Simulation summary

ZnCd5SeS3Te2 [Cm, #8]
functional: r2SCAN meta-GGA
remark: without LO-TO splitting
ω_max(Γ): 290 cm-1